Calculated properties

crystal & space group & theory & cell parameter a [angstrom] & b-axis lattice constant [angstrom] & c lattice constant [angstrom] & conventional-cell β [°] \\
\hline
monoclinic NaBaCoF6 & Cc & PBE+U & 5.686 & 9.743 & 10.82 & 90.20 \\